First-principles data

Within DD-r²SCAN, Li on Ga's site next to Zn on Ga's site in wurtzite GaN in P63mc (net spin 2 μB at charge +1 and 1 μB at charge 0) is found to have a trap level E_t − E_v (+/0) of 0.83 eV and a trap depth E_c − E_t (+/0) of 2.86 eV.
An interstitial Pd atom in greenockite (CdS) was studied in r²SCAN+rVV10 with HSE06 band edges (remark: a lower state may be missing; less sure for a partly filled d or f shell), where its trap level E_t − E_v (+/0) equals 0.82 eV and its trap depth E_c − E_t (+/0) equals 1.41 eV.
Ba on the Bi site in monoclinic BiSbTe3 in No. 10 (atomically ordered alloy) was studied in r²SCAN+rVV10 with HSE06 band edges + a hydrogenic model with r²SCAN's band mass (remark: an unsure finite-size correction; spin-orbit coupling matters here, and is left out; this method missed its lab check), where its trap level E_t − E_v (0/-) equals 0.00 eV and its trap depth E_c − E_t (0/-) equals 0.60 eV.
Ir interstitial in hydrogenated amorphous silicon (a-Si:H, 10 at.% H) (energetically preferred site of each cell, arithmetic mean over cells) was studied in HSE06 on r²SCAN geometries (remark: not checked against measurements; a learned potential made the glass; an electronic state is unsure), where its trap level E_t − E_v (+/0) equals 0.51 eV and its trap level E_t − E_v (0/-) equals 0.86 eV.
The complex formed by an As-on-Ga antisite and Cu on the Ga site in GaAs (lowest-energy configuration for each charge state) was studied in DD-r²SCAN, where its trap level E_t − E_v (+/0) equals 0.11 eV, its dε(+1/0)/dP, referenced to the VBM equals -5 meV/GPa and its pressure coefficient of the energy separation from the (+1/0) level up to the CBM equals 119 meV/GPa.
Within r2SCAN, Cd on the Zr site in monoclinic ZrO2 (total magnetic moment 2 μB for q = +2 and 1 μB for q = +1) (remark: the same atoms are lower as another defect; one charge would lose its carrier to a band; depends on the cell's size; the host itself traps this carrier about as well; this method missed its lab check) is found to have a trap level E_t − E_v (2+/+) of -0.14 eV and a trap depth E_c − E_t (2+/+) of 4.30 eV.
Ga on Si's site next to interstitial K in alpha-quartz SiO2 in P3221 (in its lowest form at each charge) was studied in r2SCAN (remark: not checked against measurements), where its trap level E_t − E_v (+/0) equals 0.03 eV.
Within r²SCAN with HSE06 band edges + a polaron self-interaction correction, K on the Al site in cubic ordered In0.25Al0.75As in No. 215 (atomically ordered alloy) is found to have a trap level E_t − E_v (-/2-) of 1.23 eV and a trap depth E_c − E_t (-/2-) of 0.92 eV.
Within HSE06, the complex formed by Ge on the Si site and O on the N site in β-Si3N4 (lowest-energy configuration for each charge state) (remark: not checked against measurements) is found to have a trap level E_t − E_v (+/-) of 2.98 eV, a dε(+1/-1)/dP, referenced to the VBM of 4 meV/GPa and a pressure coefficient of the energy separation from the (+1/-1) level up to the CBM of 10 meV/GPa.
Within HSEsol, the complex formed by Ga on the Mg site and Li on the Mg site in MgO (lowest-energy configuration for each charge state) (remark: one charge would lose its carrier to a band; not checked against measurements) is found to have a trap level E_t − E_v (+/0) of -0.02 eV, a dε(+1/0)/dP, referenced to the VBM of -8 meV/GPa and a pressure coefficient of the energy separation from the (+1/0) level up to the CBM of 71 meV/GPa.
The complex formed by an interstitial H atom and a native O interstitial in cubic In2O3 (μ_tot(q = +2) = 1 μB, μ_tot(q = +1) = 0 μB, q = +2 in a metastable atomic configuration) was studied in HISS (remark: the pair isn't bound at some charges; the host itself traps this carrier about as well; this method missed its lab check), where its trap level E_t − E_v (2+/+) equals 0.66 eV and its trap depth E_c − E_t (2+/+) equals 2.88 eV.
Within DD-r²SCAN, the complex formed by a Sn substitutional and a lattice vacancy in Ge (lowest-energy configuration for each charge state) is found to have a trap level E_t − E_v (-/2-) of 0.28 eV, a dε(-1/-2)/dP, referenced to the VBM of 5 meV/GPa and a pressure coefficient of the energy separation from the (-1/-2) level up to the CBM of 43 meV/GPa.